Computed values

a (001)-oriented orthorhombic Sb2Sc3Se surface (Immm, orthorhombic) (outermost layer a half-occupied layer of ScSe, subsurface Sc) was studied in r2SCAN, where its E_vac − E_F equals 3.02 eV.

a (100)-oriented orthorhombic Au6ScY surface (Pmm2, orthorhombic) (outermost layer ScAu3, subsurface YAu3) was studied in r2SCAN, where its E_vac − E_F equals 4.37 eV.

The (001) surface of CuSn2As3 (Cc) (ending in As over 2 As) was studied in r²SCAN+rVV10, where its E_vac − E_F equals 5.56 eV.

Within r2SCAN, the (0001) surface of NiAs-type PtSn (P63/mmc) (ending in half a plane of Sn over Pt) is found to have an E_vac − E_F of 4.43 eV.

Within r2SCAN, a (101)-oriented tetragonal BaP2Pd2 surface (P4/mmm, tetragonal) (outermost layer a half-occupied layer of Pd, subsurface P) is found to have an E_vac − E_F of 3.61 eV.

a (0001)-oriented hexagonal Ge3Ir6SiY surface (P-6m2, hexagonal) (outermost layer Ir3Ge3, subsurface YIr3Si) was studied in r2SCAN, where its E_vac − E_F equals 4.98 eV.

Within r2SCAN, a (110)-oriented monoclinic Ni7Zr2 surface (C2/m, monoclinic) (outermost layer Zr, subsurface Ni and Ni) is found to have an E_vac − E_F of 3.05 eV.

Within r2SCAN, a (100)-oriented tetragonal NiPd5 surface (P4/mmm, tetragonal) (outermost layer 3 Pd, subsurface NiPd2) is found to have an E_vac − E_F of 4.64 eV.

Within r2SCAN, a (100)-oriented tetragonal MgRh5Sc4 surface (P4/mmm, tetragonal) (outermost layer 5 Rh, subsurface Sc4Mg) is found to have an E_vac − E_F of 4.05 eV.

Within r2SCAN, a (10-11)-oriented rhombohedral Ag4CaSb2 surface (R-3m, rhombohedral) (outermost layer Ag, subsurface Ag) is found to have an E_vac − E_F of 4.08 eV.

Within r2SCAN, the (110) surface of C15 CaPt2 (Fd-3m) (ending in CaPt over Pt) is found to have an E_vac − E_F of 3.11 eV.

Within r2SCAN, the (10-10) surface of Sc2RuAl3 (P63/mmc) (ending in Sc2Al over 2 Al) is found to have an E_vac − E_F of 3.48 eV.

Within r2SCAN, a (010)-oriented orthorhombic B6Dy2Ru surface (Pbam, orthorhombic) (outermost layer B, subsurface DyB, Dy and RuB) is found to have an E_vac − E_F of 3.67 eV.

a (100)-oriented face-centered cubic elemental lead surface (outermost layer Pb, subsurface Pb) was studied in r2SCAN, where its E_vac − E_F equals 3.91 eV. When it is measured, the work function is 4.01 eV ((100) face).

Within r2SCAN, a (20-1)-oriented monoclinic Au4In surface (C2/m, monoclinic) (outermost layer In, subsurface Au) is found to have an E_vac − E_F of 4.36 eV.

Within r2SCAN, the (10-11) surface of Zr2Co3Ir (R-3m) (ending in half a plane of Zr over Co) is found to have an E_vac − E_F of 3.99 eV.